Calculations on C at the Σ3 (112)[1-10] symmetric tilt grain boundary (coherent twin) in bcc W (1.36 solute atoms per nm²) with RPBE (remark: the same calculation in r2SCAN missed its lab check) yield an E$_{seg}$ at the most stable site (reference: most stable site in bulk W, negative = bound) of -1.56 eV.